Simulation summary

formula; space group; system; functional; remark; result; experimental value
Rh₃Zn; #139; substitutional mercury impurity at the zinc site, 1 out of 8; r2SCAN; -; near-Fermi-level density of states (DOS, window half-width ≈ 0.4 eV) 0.847 states/eV per atom; -
Ga4BNP4; Cm; (010) surface, 3.6 Å film; r2SCAN; -; ionization potential (IP) 5.75 eV; -
NbV2C; Cmcm; -; PET-OMAD-S (machine-learned potential); -; V/N 11.6 A^3/atom; -
TiAg₂; #191; substitutional indium impurity at the silver site, 1 out of 18; r2SCAN; -; "cell length a 4.673 Å; lattice constant c 2.709 Å; ⟨dNN⟩ (dopant site, 11-fold coordination) 2.917 Å; change in average atomic volume 0.806 %"; -
yttrium orthovanadate (YVO₄); #141; substitutional bromine impurity at the oxygen site, 1 out of 24; PBEsol; doubtful; largest on-site spin moment 0.580 Bohr magnetons; -
CdInSbSe; R3m; -; PBEsol; -; V/N 31.5 A^3/atom; -
In₃Ga₂As₂Sb₃; #160; substitutional germanium impurity at the arsenic site (next to 4 In), 1 out of 8; r2SCAN+SOC; doubtful: it includes the strain energy of another functional's geometry; substitution energy 1.08 eV; -
lithium indium selenide (LiInSe₂); #166; (112̄0) facet, slab thickness = 11.7 Å; HSE06; -; computed VBM–CBM gap 2.06 eV; bulk LiInSe2 (Pna21): band gap 2.86 eV
CaAgAl₆; #123; neutral vacancy on the aluminum sublattice (4-fold site), 32 atoms per supercell; r2SCAN; -; near-Fermi-level density of states (DOS, window half-width ≈ 0.4 eV) 0.263 states/eV per atom; -
TiHfTaSe6; P3m1; neutral H interstitial, 36-atom cell; r2SCAN+D3(BJ); -; maximum atomic displacement in the host lattice 0.141 Å; -
Ta₂CN; #36; substitutional boron impurity at the nitrogen site, 1 out of 8; PBEsol; -; near-Fermi-level density of states (DOS, window half-width ≈ 0.4 eV) 0.577 states/eV per atom; -
Sr6SiSn2; P-62m; (10-10) surface, 7.5 Å film; PBEsol; -; surface formation energy 0.65 J m-2; -
Na₃LuCl₆; #148; neutral chlorine self-interstitial, 30 atoms per supercell; r2SCAN; -; "total spin moment ms of the cell 1 Bohr magnetons; largest on-site spin moment 0.383 Bohr magnetons"; -
Cd₂HgZnS₄; #6; substitutional copper impurity at the mercury site, 1 out of 4; DD-r2SCANH; doubtful; computed largest spacing between adjacent energy levels near the Fermi level 1.024 eV; -
Hf₃Cu₆Ga₅; #12; neutral vacancy on the gallium sublattice (8-fold site), pure-element reservoirs, 28-atom supercell; HSE06; doubtful: it includes the strain energy of another functional's geometry; E_form 2.30 eV; -
RbAgSiF₆; #149; neutral oxygen at an interstitial site, pure-element reservoirs, 27-atom supercell; SevenNet-0 (machine-learned potential); -; E_form 1.37 eV; -